{"compound": "Cd4Mg2TeSSe4", "space_group": "C2/m, #12", "method": "hybrid DFT (HSE06)", "computed minimum direct band gap [eV]": 0.422}
{"compound": "Zn4SSe3", "space_group": "P-43m, #215", "system": "at 6 gigapascals", "method": "DFT (PBEsol)", "computed minimum direct band gap [eV]": 1.685}
{"compound": "Pb3SnF4Br4", "space_group": "Cm, #8", "method": "GW (G0W0 from r2SCAN)", "computed minimum direct band gap [eV]": 3.736}
{"compound": "NbLi3Se3Te", "space_group": "R3m, #160", "method": "hybrid DFT (HSE06)", "computed minimum direct band gap [eV]": 3.128}
{"compound": "Sr4Cl3FAt4", "space_group": "I-42m, #121", "method": "DD-r2SCANH", "computed minimum direct band gap [eV]": 5.233}
{"compound": "HgMg2STe2", "space_group": "Imm2, #44", "method": "HISS", "computed minimum direct band gap [eV]": 2.132, "harmonic mean of the directional hole effective masses [m0]": 0.392}
{"compound": "CuAcOTe", "space_group": "P4/nmm, #129", "method": "hybrid DFT (HSE06)", "computed minimum direct band gap [eV]": 2.234}
{"compound": "Ga3P2As", "space_group": "I-4m2, #119", "method": "hybrid DFT (HSE06)", "computed minimum direct band gap [eV]": 2.214}
{"compound": "Nb2YK3O8", "space_group": "P-3m1, #164", "method": "hybrid DFT (HSE06)", "computed minimum direct band gap [eV]": 6.026}
{"compound": "Cd2Mg4TeSe5", "space_group": "P1, #1", "system": "uniaxial strain ∥ [001]: +2%, transverse dimensions constant", "method": "hybrid DFT (HSE06)", "computed minimum direct band gap [eV]": 2.553}
{"compound": "BiYNa2Te4", "space_group": "P2/m, #10", "method": "hybrid DFT (HSE06)", "computed minimum direct band gap [eV]": 2.094}
{"compound": "Ga4InCuS8", "space_group": "P-42m, #111", "system": "lattice fixed to that of CuInGa4Se8", "method": "hybrid DFT (HSE06)", "computed minimum direct band gap [eV]": 1.610}
{"compound": "YOH", "space_group": "R-3m, #166", "method": "DFT (r2SCAN)", "computed minimum direct band gap [eV]": 4.184}
{"compound": "AgNaF2", "space_group": "P21/m, #11", "system": "uniaxial strain ∥ [100]: +2%, transverse dimensions constant", "method": "evGW@r2SCAN", "computed minimum direct band gap [eV]": 4.961}
{"compound": "LiF2", "space_group": "P-1, #2", "method": "hybrid DFT (HSE06)", "computed minimum direct band gap [eV]": 4.403}
{"compound": "AlGaInAs3", "space_group": "P3m1, #156", "system": "under uniaxial strain of -3% in the [0001] direction", "method": "r2SCAN+D3(BJ)", "computed minimum direct band gap [eV]": 0.752}